First-principles data

| Formula | Case | Method | Remark | Result |
|---|---|---|---|---|
| gas-phase reaction InH2(tBu) → InH3 + Me2C=CH2 | - | ωB97M-V//PBE0-D3(BJ) | not checked against measurements | ΔrH(298 K) 66.9 kJ mol⁻¹; reaction Gibbs free energy at 298 K and 1 bar 27 kJ mol⁻¹; reaction Gibbs free energy at 500 K and 1 bar -2 kJ mol⁻¹; reaction Gibbs free energy at 700 K and 1 bar -29 kJ mol⁻¹ |
| gas-phase reaction RuCp(allyl)(CO) + H2 → RuCpH(CO) + propene | - | ωB97M(2)//PBE0-D3(BJ) | not checked against measurements | ΔrH(298 K) 151.7 kJ mol⁻¹ |
| addition MoO2I2(g) + H2(g) → MoH(O)(OH)I2(g) | - | CCSD(T)//ωB97X-D3(BJ) | not checked against measurements | reaction enthalpy ΔH_r (298 K) 43.3 kJ mol⁻¹ |
| gas-phase reaction MoO2Br2 + B(OH)(OSiH3)2 → MoO(OB(OSiH3)2)(OH)Br2 | second reactant: a molecular model of boron's hydroxyl; surface modeled: silica | ωB97M-V//ωB97X-D3(BJ) | not checked against measurements | reaction enthalpy ΔH_r (298 K) 0.7 kJ mol⁻¹; reaction free energy ΔG at 100 °C and 1 bar 72.2 kJ mol⁻¹; reaction free energy ΔG at 200 °C and 1 bar 92.1 kJ mol⁻¹; reaction free energy ΔG at 300 °C and 1 bar 111.7 kJ mol⁻¹; reaction free energy ΔG at 400 °C and 1 bar 131.3 kJ mol⁻¹ |